Fe-Pt-Au compound FePt6Au (space group P4/mmm, no. 123) | GGA-PBEsol | formation energy -0.09 eV/atom
mercury calcium germanide Hg2CaGe (space group Fm-3m, no. 225) | OFR2 | formation energy -0.26 eV/atom
niobium titanium molybdenum selenide Nb2TiMoSe8 (space group Pmm2, no. 25) | r2SCAN+D3(BJ) | formation energy -0.93 eV/atom
Nb-Mo-Ru-Ir compound NbMoRuIr5 (space group Pmm2, no. 25) | GGA-PBEsol | formation energy -0.42 eV/atom
Y-Co-Pt compound Y3Co7Pt2 (space group R-3m, no. 166) | HSE | formation energy -0.44 eV/atom
Nb-V-Pb compound NbV2Pb6 (space group C222, no. 21) | optB88-vdW (remark: doubtful: it includes the strain energy of another functional's geometry) | formation energy 0.49 eV/atom
InCuBi2O2S2 (space group P-4m2) | r2SCAN+D3(BJ) | formation energy -0.63 eV/atom
yttrium scandium antimonide YScSb (space group P4/nmm, no. 129) | GGA-PBEsol | formation energy -0.93 eV/atom
potassium samarium sulfide KSmS2 (space group R-3m, no. 166) | GGA-PBEsol | formation energy -1.75 eV/atom
NbMo3CN3 (space group P3m1) | GGA-PBEsol | formation energy -0.62 eV/atom
vanadium tin sulfide VSnS4 (space group I-4, no. 82) | PET-OMat-S (machine-learned potential) | formation energy -0.47 eV/atom
lead chromium oxide PbCr2O5 (space group P21/m, no. 11) | r²SCAN (remark: not the ground state) | formation energy -1.86 eV/atom